Simulation summary

the gas-phase dissociation ZrCl4(C2H4) → ZrCl3(C2H4) + Cl / r2SCAN-D4//ωB97X-D3(BJ) (remark: not checked against measurements) / dissociation energy at 0 K: 3.91 eV
gas-phase dissociation TeCl(NMe2) → Te(NMe2) + Cl / r2SCAN-D4//ωB97X-D3(BJ) (remark: not checked against measurements) / dissociation energy at 0 K: 2.73 eV
gas-phase dissociation Nb(NtBu)(OH)2 → Nb(NtBu)(OH) + OH / PBE0-D3(BJ)//ωB97X-D3(BJ) (remark: not checked against measurements; a ground state's spin is unsure) / dissociation energy at 0 K: 5.22 eV
gas-phase dissociation RuMeF → RuMe + F / B2GP-PLYP-D3(BJ)//ωB97X-D3(BJ) (remark: not checked against measurements) / dissociation energy at 0 K: 4.52 eV
gas-phase atomization of GeF to Ge + F / B2GP-PLYP-D3(BJ)//ωB97X-D3(BJ) (remark: not checked against measurements; an atom's spin-orbit lowering may be too small) / dissociation energy at 0 K: 5.26 eV
FeCl₂(CO)₃ → FeCl(CO)₃ + Cl (gas phase) / B2GP-PLYP-D3(BJ)//ωB97X-D3(BJ) (remark: not checked against measurements; a ground state's spin is unsure) / dissociation energy at 0 K: 2.13 eV
CH₃I → CH₂I + H (gas phase) / B2GP-PLYP-D3(BJ)//ωB97X-D3(BJ) (remark: not checked against measurements) / dissociation energy at 0 K: 4.21 eV
the gas-phase dissociation SiMe2(OSiMe3) → SiMe(OSiMe3) + CH3 / ωB97M-V//ωB97X-D3(BJ) (remark: not checked against measurements) / dissociation energy at 0 K: 2.19 eV